Computed values

| formula | symmetry | functional | result |
|---|---|---|---|
| AlNaFr2F6 | Fm-3m, #225 | PBEsol | Hill shear modulus 13.75 GPa; Hill Young's modulus E_H 37.12 GPa; second-order elastic constant C11 48.31 GPa; second-order elastic constant C12 37.53 GPa; second-order elastic constant C44 25.25 GPa |
| CuTi3 | Pm-3n, #223 | LDA | lowest optical phonon frequency at Γ (imaginary shown as negative) 129.2 1/cm |
| MoYO4 | C2/c, #15 | r2SCAN | formation energy -2.93 eV per atom |
| Nb6RhNi | Pm-3 | MS-B86bl | formation energy -0.20 eV per atom |